Simulation summary

1. monoclinic SnIr2O7 (P21/c, #14): r2SCAN+rVV10 ρ 9.32 g/cm3, energy above the lowest-energy combination of other phases 64 meV atom⁻¹, cohesion energy 4.98 eV per atom, electronic DOS g(EF) 0.23 per eV per atom